Calculations on carbon at an interstitial site in ordered GeSe0.25S0.75 [#2] (alloy with ordered site occupancies) with r²SCAN+rVV10 with HSE06 band edges (remark: a lower state may be missing) yield a lowest stable net charge of -2 e.